DFT results

At the HSE06-D3//r2SCAN+rVV10 level, SiHMe3 adsorbed on Si(100)-(2×1), with one H on each dimer atom (intact molecule, surface coverage 0.85 nm^-2) (remark: not checked against measurements) shows an E<sub>ad</sub> (negative values indicate attraction to the surface) of -0.43 eV.